monoclinic Ba1 Br4 Cu1 K1 in P21/m was studied in r2SCAN+rVV10, where its cell volume per atom equals 31.0 Å³ per atom.
Within r2SCAN+rVV10, monoclinic Cl3 Cs2 Cu1 in C2/c is found to have a cell volume per atom of 31.6 Å³ per atom.
orthorhombic Fe3 Pd2 Rh1 in Cmmm was studied in r2SCAN, where its cell volume per atom equals 13.6 Å³ per atom.
Within r2SCAN, monoclinic Hf1 In1 Sc2 in P21/m is found to have a cell volume per atom of 22.6 Å³ per atom.